DFT results

| Formula | Space group | System | Functional | Remark | Result |
|---|---|---|---|---|---|
| TiPt5P | P4/mmm | +3% biaxial strain in the (001) plane, other dimensions held | r2SCAN | doubtful | energy difference ΔE with respect to the unstrained lattice 41.34 meV per atom |
| HfTiGa4Al6 | I-42m, no. 121 | - | HSE06 | - | ΔE_f -0.23 eV/atom |